First-principles data

1. rock-salt BaSe [Fm-3m], +2% biaxial strain in the (001) plane, other dimensions held: DFT (PBEsol) energy difference ΔE with respect to the unstrained lattice 8.228 meV per atom, mean in-plane stress (negative in compression) 1.866 GPa
2. Ca3BN3 [P4/mmm], -3.6% biaxial strain in the (001) plane, other dimensions held: PBE+rVV10L energy difference ΔE with respect to the unstrained lattice 27.89 meV per atom, mean in-plane stress (negative in compression) -9.203 GPa
3. rock-salt scandium antimonide [No. 225], -0.5% biaxial strain in the (110) plane: MACE-MPA-0 (machine-learned potential) energy difference ΔE with respect to the unstrained lattice 0.514 meV per atom, mean in-plane stress (negative in compression) -0.652 GPa
4. zinc-blende gallium(III) arsenide [No. 216], +0.75% shear strain between [110] and [001]: PET-MAD-S 1.6 (machine-learned potential) energy difference ΔE with respect to the unstrained lattice 0.190 meV per atom, shear component of the stress tensor 0.370 GPa